Simulation summary

HSE06 hybrid DFT gives a carbon dopant on a silicon site paired with a germanium dopant on a silicon site in β-Si3N4 (spin state with total moment 0 μB for defect charge -2 and 1 μB for defect charge -3, metastable form of the defect at charge -2) (remark: one charge is never the lowest (negative U); from an extrapolated curve; such values missed their lab check) a reorganisation energy λ for q = -3, starting at the q = -2 equilibrium geometry of 2.95 eV. HISS gives a chlorine dopant on a carbon site paired with a carbon interstitial in 4H-SiC (at the h site of C, total magnetic moment 1 μ_B for q = 0 and 0 μ_B for q = -1) (remark: it has rearranged away from the named sites; such values missed their lab check) a reorganisation energy λ for q = 0, starting at the q = -1 equilibrium geometry of 0.54 eV, a Huang–Rhys factor in charge state 0, starting from the geometry of charge state -1 of 7.2, an effective phonon energy at charge 0, 0/-1 configuration coordinate of 70 meV, a reorganisation energy λ for q = -1, starting at the q = 0 equilibrium geometry of 0.43 eV, a Huang–Rhys factor in charge state -1, starting from the geometry of charge state 0 of 5.9 and an effective phonon energy at charge -1, 0/-1 configuration coordinate of 67 meV. HSE06 hybrid DFT predicts that a selenium dopant on an oxygen site in monoclinic ZrO2 (No. 14) (oxygen site having 3 zirconium neighbours, mean distance 2.09 Å, excess of spin-up over spin-down worth 0 μB at charge 0 and 1 μB at charge -1) (remark: from an extrapolated curve; such values missed their lab check) has a reorganisation energy λ for q = -1, starting at the q = 0 equilibrium geometry of 0.67 eV and a Huang–Rhys factor in charge state -1, starting from the geometry of charge state 0 of 15. DD-r²SCAN gives a silver dopant on a zinc site paired with a vacant zinc site in ZnO (total magnetic moment 2 μB for q = +1 and 1 μB for q = 0) (remark: the spin is unsure; such values missed their lab check) a reorganisation energy λ for q = +1, starting at the q = 0 equilibrium geometry of 0.74 eV, a Huang–Rhys factor in charge state +1, starting from the geometry of charge state 0 of 28, an effective phonon energy at charge +1, +1/0 configuration coordinate of 22 meV, a reorganisation energy λ for q = 0, starting at the q = +1 equilibrium geometry of 0.65 eV, a Huang–Rhys factor in charge state 0, starting from the geometry of charge state +1 of 20 and an effective phonon energy at charge 0, +1/0 configuration coordinate of 26 meV. HSE06 hybrid DFT gives a substitutional sulfur impurity in Si (remark: unreliable, as a larger cell changes the relaxation energy greatly) a Franck–Condon shift for electron capture at charge +2 of 0.09 eV. r2SCAN meta-GGA predicts that Al on Zr's site next to interstitial H in HfZrO4 (Pc) (net spin 1 μB at charge -1 and 0 μB at charge -2, in a metastable form at charge -2) (remark: one charge is never the lowest (negative U); one charge would lose its carrier to a band; such values missed their lab check) has a reorganisation energy λ for q = -1, starting at the q = -2 equilibrium geometry of 0.78 eV, a Huang–Rhys factor in charge state -1, starting from the geometry of charge state -2 of 22, an effective phonon energy at charge -1, -1/-2 configuration coordinate of 26 meV and an effective phonon energy at charge -2, -1/-2 configuration coordinate of 27 meV. HSE06 hybrid DFT gives an indium dopant on a hafnium site in polar orthorhombic HfO2 (No. 29) (total magnetic moment 2 μB for q = +1 and 1 μB for q = 0) (remark: the same atoms are lower as another defect; from an extrapolated curve; such values missed their lab check) a reorganisation energy λ for q = +1, starting at the q = 0 equilibrium geometry of 1.01 eV and a Huang–Rhys factor in charge state +1, starting from the geometry of charge state 0 of 31. HISS gives Ca on Ga's site next to Mn on Ga's site in wurtzite GaN (P63mc) (net spin 2 μB at charge +1 and 3 μB at charge 0) (remark: such values missed their lab check) a reorganisation energy λ for q = +1, starting at the q = 0 equilibrium geometry of 0.65 eV, a Huang–Rhys factor in charge state +1, starting from the geometry of charge state 0 of 12, an effective phonon energy at charge +1, +1/0 configuration coordinate of 50 meV, a reorganisation energy λ for q = 0, starting at the q = +1 equilibrium geometry of 0.82 eV, a Huang–Rhys factor in charge state 0, starting from the geometry of charge state +1 of 15 and an effective phonon energy at charge 0, +1/0 configuration coordinate of 52 meV. r2SCAN meta-GGA predicts that Ge on Al's site in α-Al2O3 (R-3c) (net spin 0 μB at charge -1 and 1 μB at charge -2) (remark: one charge is never the lowest (negative U); from an extrapolated curve; such values missed their lab check) has a reorganisation energy λ for q = -2, starting at the q = -1 equilibrium geometry of 1.83 eV and a Huang–Rhys factor in charge state -2, starting from the geometry of charge state -1 of 61. HSE06 hybrid DFT gives C on O's site next to P on Si's site in α-quartz SiO2 (P3221) (net spin 0 μB at charge +3 and 1 μB at charge +2) (remark: one charge is never the lowest (negative U); the pair isn't bound at some charges; an unsure charge correction; such values missed their lab check) a reorganisation energy λ for q = +3, starting at the q = +2 equilibrium geometry of 1.83 eV and a reorganisation energy λ for q = +2, starting at the q = +3 equilibrium geometry of 2.81 eV.